Calculated properties

* AlAs3Ga2 in I-4m2, no. 119: r2SCAN+rVV10 magnetization M 0.00 Bohr magnetons per atom
* Ca4Cu3Mn2O4S4 in Ibam, (012) surface: DFT (r2SCAN) surface energy γ 0.86 J/m2